First-principles data

r2SCAN meta-GGA run on low-density amorphous InGaZnO₄ (5.53 g/cm³) containing one interstitial O₂ molecule, q = 0, O₂ (triplet), no M–O bonds (M = metal) (remark: a learned potential made the glass) finished: O-O bond length = 1.209 Å, highest harmonic wavenumber of the defect's atoms, with the host held = 1556 cm-1, mean Bader charge of that O = -0.04 e